DFT (r2SCAN) run on Y2FeAuC in P4/mmm finished: volume per atom = 18.6 Å^3/atom